Calculated properties

Au, substitutional Ag (Ag(Au)) by RPBE (remark: the same calculation in PBEsol missed its lab check) => isotropic elastic dipole (positive for lattice expansion) 0.0 eV